Simulation summary

H interstitial in amorphous InGaZnO<sub>4</sub> (q = +1, hydroxyl site: O coordinated by Ga (1.98 Å), In (2.21 Å), In (2.54 Å), next O 2.26 Å away from H) was studied in r²SCAN (remark: a learned potential made the glass; this method's wavenumbers just missed their lab check), where its ω(O-H), harmonic stretch equals 3582 1/cm, its oxygen–hydrogen bond length equals 0.975 Å and its q<sub>Bader</sub>(H) equals 0.59 e.